DFT results

| crystal | case | functional | remark | free energy of activation ΔG_act (25 °C, max. rise from reactants or any prior minimum) [kJ mol⁻¹] | log10(k_Eyring/s⁻¹) per bond at 25 °C with 1 mol/L pre-associated etchant |
|---|---|---|---|---|---|
| aqueous cleavage of the Si-N bond of Si(OSi(OH)3)(OH)2-NHSiH3 (a cluster model of nitride with silica on it) by HF with HCl | 3 further explicit waters, etchant at 1 mol/L, its parts already together, associative path | LC-ωPBE-D3(BJ)/SMD//B3LYP-D4 | this method missed its lab check; ωB97M-V's Si-N barriers are far below those from measured etch rates | 27.5 | 8.0 |